1. YCu5 (F-43m): PBEsol λ_ep 0.321, electron mean free path λ (300 K) 6.429 nm
2. Fe2BiSbO8 (Immm): HSE06 (remark: not the ground state) cell volume per atom 11.5 Å3/atom